an optimally tuned hybrid (PBE-based) gives Ba2InO6Ta (#225) an optimally tuned short-range exact-exchange fraction of 23.6 % and a spread Ω of the Wannier function used in the optimal tuning of 1.62 Å².